Simulation summary

Formula	Theory	Shortest Ir–Ir interatomic distance [Å]
Σ3 asymmetric tilt grain boundary in face-centred cubic iridium that joins an (110) plane to an (114) plane about the [1-10] tilt axis	r2SCAN	2.61